Within r2SCAN+rVV10, InSbS2 (R-3m, No. 166) is found to have a compression modulus of 67 GPa.

Rh4SrSi3 (P4/mmm, No. 123) was studied in r2SCAN, where its net spin moment equals 0.00 μ_B/atom.